Computed values

We ran r2SCAN meta-GGA on WSc2N4 (P21/m) and found that its magnetic moment is 0.00 μB per atom.
We ran r2SCAN+U on NiZnCu2O5 (P2/m) and found that its formation energy is -1.04 eV per atom.
When Mn2MgTe3 (I-4m2) is calculated with r2SCAN+rVV10, the magnetic moment is 0.00 μB per atom.
We ran r2SCAN+rVV10 on SnZnS (P3) and found that its magnetic moment is 0.00 μB per atom.
When SnV2O6 (P321) is calculated with r2SCAN meta-GGA, the formation energy is -2.26 eV per atom.
We ran r2SCAN meta-GGA on HfOH2 (Pmmn) and found that its density is 10.38 g/cm³, its cohesive energy is 5.12 eV/atom and its states at Fermi level is 0.01 per eV per atom.
We ran r2SCAN+U on CrIn2O3 (C2/m) and found that its largest atomic moment is 2.45 μB, its magnetisation is 0.00 T and its lead of parallel spins over the best other order is -13 meV per magnetic atom.
We ran r2SCAN meta-GGA on La2Sr2O5 (R-3m) and found that its formation energy is -3.34 eV per atom.
We ran r2SCAN meta-GGA on Sn4Fe3Ca (Fmmm) and found that its volume is 19.9 Å³ per atom.
When PdNi4 (I4/m) is calculated with r2SCAN+rVV10, the largest atomic moment is 0.86 μB, the magnetisation is 0.70 T, the size of the spin polarisation at Fermi level is 75 % and the lead of parallel spins over the best other order is 62 meV per magnetic atom.
We ran r2SCAN meta-GGA on PdAg3YO4 (C2/c) and found that its magnetic moment is 0.00 μB per atom.
We ran r2SCAN+rVV10 on BeSi2O5 (P-1) and found that its shear modulus is 49 GPa and its Young's modulus is 125 GPa.